First-principles data

Calculations on the (101) surface of Co2Rh (space group I4/mmm) with r2SCAN yield a surface energy of 2.5 J m⁻².

Calculations on Hf6YbO10N2 (space group No. 1) with HSE06 yield a calculated minimum direct band gap of 1.83 eV and a calculated band gap including spin-orbit coupling of 1.34 eV.